Relaxed structures from a DFT study of the reaction CH3CH(CH3)OH* → CH3C(CH3)OH* + H* on Mo(110) precovered with 1.7 PhEt per nm²

They can include metastable forms and reference structures, such as a clean host or a free molecule. Learned potentials proposed many of the starting structures, and made any amorphous part.

A slab (C24H30Mo100), relaxed in rev-vdW-DF2 with the first 50 atoms held:
154
Lattice="13.6343 0 0 -4.5448 12.8545 0 0 0 25" pbc="T T F"
Mo 0 0 6
Mo 2.727 0 6
Mo 5.454 0 6
Mo 8.181 0 6
Mo 10.907 0 6
Mo -0.909 2.571 6
Mo 1.818 2.571 6
Mo 4.545 2.571 6
Mo 7.272 2.571 6
Mo 9.998 2.571 6
Mo -1.818 5.142 6
Mo 0.909 5.142 6
Mo 3.636 5.142 6
Mo 6.363 5.142 6
Mo 9.089 5.142 6
Mo -2.727 7.713 6
Mo 0 7.713 6
Mo 2.727 7.713 6
Mo 5.454 7.713 6
Mo 8.181 7.713 6
Mo -3.636 10.284 6
Mo -0.909 10.284 6
Mo 1.818 10.284 6
Mo 4.545 10.284 6
Mo 7.272 10.284 6
Mo 0.909 1.286 8.226
Mo 3.636 1.286 8.226
Mo 6.363 1.286 8.226
Mo 9.089 1.286 8.226
Mo 11.816 1.286 8.226
Mo 0 3.856 8.226
Mo 2.727 3.856 8.226
Mo 5.454 3.856 8.226
Mo 8.181 3.856 8.226
Mo 10.907 3.856 8.226
Mo -0.909 6.427 8.226
Mo 1.818 6.427 8.226
Mo 4.545 6.427 8.226
Mo 7.272 6.427 8.226
Mo 9.999 6.427 8.226
Mo -1.818 8.998 8.226
Mo 0.909 8.998 8.226
Mo 3.636 8.998 8.226
Mo 6.363 8.998 8.226
Mo 9.089 8.998 8.226
Mo -2.727 11.569 8.226
Mo 0 11.569 8.226
Mo 2.727 11.569 8.226
Mo 5.454 11.569 8.226
Mo 8.181 11.569 8.226
Mo 10.908 0 10.427
Mo -0.903 2.57 10.432
Mo 4.545 2.559 10.434
Mo 0.918 5.148 10.445
Mo 6.367 5.142 10.444
Mo 2.715 7.707 10.437
Mo 8.19 7.712 10.437
Mo 4.54 10.278 10.435
Mo 2.712 0.017 10.463
Mo 8.207 -0.001 10.453
Mo 1.814 2.59 10.455
Mo 7.252 2.575 10.452
Mo 9.986 2.574 10.478
Mo -1.806 5.136 10.462
Mo 3.648 5.13 10.477
Mo 9.076 5.156 10.452
Mo -0.005 7.716 10.472
Mo 5.456 7.71 10.477
Mo 10.909 7.702 10.462
Mo -3.628 10.275 10.455
Mo -0.909 10.29 10.451
Mo 1.825 10.268 10.451
Mo 7.269 10.291 10.475
Mo 0.936 12.842 10.468
Mo 9.07 12.852 10.461
Mo 3.646 1.281 12.573
Mo 6.349 1.293 12.578
Mo 9.063 1.274 12.567
Mo 2.736 3.836 12.58
Mo 10.894 3.873 12.578
Mo -0.904 6.443 12.594
Mo 1.813 6.421 12.577
Mo 10.023 6.426 12.59
Mo 4.499 6.454 12.585
Mo -1.818 8.997 12.613
Mo 0.895 9.017 12.59
Mo 6.426 8.996 12.589
Mo 9.1 9.003 12.591
Mo -2.693 11.539 12.598
Mo -0.024 11.569 12.587
Mo 8.23 11.557 12.584
Mo 0.936 1.269 12.741
Mo 11.833 1.272 12.656
Mo 0.001 3.831 12.691
Mo 8.209 3.827 12.744
Mo 5.464 3.868 12.706
Mo 7.276 6.417 12.697
Mo 3.635 9.006 12.682
Mo 2.699 11.582 12.745
Mo 5.433 11.557 12.67
C 12.013 2.987 14.625
C 5.718 5.65 14.594
C 5.248 9.869 14.626
C 13.035 0.733 14.783
C 11.851 1.552 14.84
C 0.834 2.759 14.842
C 6.713 3.407 14.83
C 2.778 10.024 14.812
C 4.163 12.087 14.795
C 0.75 1.299 14.912
C -0.325 3.607 14.873
H 11.135 3.615 14.888
C 8.048 3.986 14.926
C 5.516 4.217 14.874
C 8.166 5.434 14.883
H 4.834 6.274 14.859
C 7.009 6.273 14.887
C 3.964 9.211 14.859
H 6.15 9.28 14.896
C 5.371 11.304 14.857
C 2.825 11.488 14.911
H 8.773 0.281 15.127
H 8.399 12.541 15.112
H 6.615 2.376 15.192
H 1.774 3.19 15.2
H 9.117 5.867 15.216
H 1.844 9.564 15.164
H 10.949 1.171 15.325
H 8.828 3.413 15.435
H -0.27 4.585 15.356
H 7.062 7.256 15.357
H 3.927 8.249 15.374
H 6.258 11.703 15.352
H 6.279 0.38 15.539
H 2.781 0.885 15.499
H 3.477 4.365 15.494
H -2.824 12.333 15.519
H 4.17 2.735 15.646
H 0.796 11.747 15.562
C 1.759 0.557 15.769
C 4.387 3.808 15.792
C 1.795 12.162 15.797
C 1.523 0.761 17.271
C 4.7 4.085 17.269
C 2.098 11.996 17.292
H 4.906 5.154 17.436
H 1.597 1.827 17.539
H 3.076 12.432 17.547
H 0.522 0.41 17.566
H 5.585 3.518 17.596
H 2.123 10.932 17.572
H 2.267 0.207 17.865
H 3.854 3.797 17.912
H 1.332 12.492 17.907
